CuPt-ordered Ga2PAs by DFT (PBE) (remark: without LO-TO splitting) => highest optical phonon frequency at Γ 337 cm^-1
ZrSi3O8 (space group C2) by HSE06@PBE => theoretical E_gap 7.0 eV
HfCrN2 (space group P-6m2) by SevenNet-0 (machine-learned potential) (remark: without LO-TO splitting) => highest optical phonon frequency at Γ 621 cm^-1
Cd2SeTe (space group R-3m) by DFT (PBE) => heat of formation -0.4 eV per atom
TlO4Cl (space group F-43m) by DFT (LDA) (remark: doubtful) => hole eff. mass (directional harmonic avg.) 2.307 mₑ
Ga2Al3As5 (space group I-4m2), +1.6% biaxial strain in the (001) plane, other dimensions held by DFT (PBE) (remark: doubtful) => ε(0) 14
TiW (space group Pm-3m), +1.2% uniaxial strain along [111] by DFT (r2SCAN) (remark: without LO-TO splitting) => highest optical phonon frequency at Γ 248 cm^-1
cuprous aluminum tetrachloride (space group P2/m), -1.2% [100] uniaxial strain by DFT (r2SCAN) => electron band mass 0.48 mₑ
alpha-quartz-type aluminum phosphate, under biaxial strain of +1.6% in the (0001) plane, other dimensions fixed by CHGNet 0.3.0+D3(BJ) (machine-learned potential) => E(ε) − E(0) 0.968 meV/atom, ⟨σ∥⟩ (tension positive) 0.734 GPa
PbSi5C6 (space group P3m1) by GLLB-SC => hole eff. mass (directional harmonic avg.) 0.524 mₑ
wurtzite GaSb (space group P63mc) by PET-OMat-S (machine-learned potential) => average volume per atom 30 Å3/atom
Sc2AuCdGe2 (space group Pmm2) by MACE-MPA-0 (machine-learned potential) => average volume per atom 20 Å3/atom